an As dangling bond (backed by one As, one Ga and one In) with added Cl near the interface of Al2O3 on As-terminated In0.5Ga0.5As(001) (interface 1 (Al₂O₃ on the upper As-terminated In₀.₅Ga₀.₅As(001) face), 0.9 Å into the In₀.₅Ga₀.₅As) was studied in TASK (remark: one site in one model; one charge is only metastable; a lower structure may be missing; the passivant doesn't stay bonded at the defect; the defect moves or rebonds away from this site; a nearby site is lower; a lower state of another sort isn't counted; the same calculation in HSE06 missed its lab check), where its transition level above valence band of In0.5Ga0.5As (0/-1) equals -0.68 eV.